Within PBEsol on HSE06 geometries, an interstitial Re atom in Si-I (charge -1, spin 1, about Td symmetry, nucleus: Si with 4 Si at 2.31 to 2.35 Å, 4.76 Å from the atom with the most spin, mean of 4 alike) (remark: sensitive to the k-mesh) is found to have a net spin within the atom's Voronoi cell of 0.017 electrons.